Simulation summary

| crystal | symmetry | case | functional | result |
|---|---|---|---|---|
| Mg3 Mo1 O6 | R3, #146 | - | G0W0 with the Bethe-Salpeter equation (from r2SCAN) | G0W0-BSE energy of the first direct exciton 3.32 eV; calculated exciton binding energy included in the optical gap 1.36 eV |
| In3 Rh4 Sc1 | Im-3m, #229 | neutral In vacancy, indium-rich environment | r²SCAN | ΔEf 2.18 eV |
| O2 Rb1 Y1 | R-3m, #166 | (10-11) slab | r²SCAN | surface energy γ 0.80 J m-2 |
| O2 Rb1 Sc1 | R-3m, #166 | (10-11) slab | r2SCAN+rVV10 | surface energy γ 0.78 J m-2 |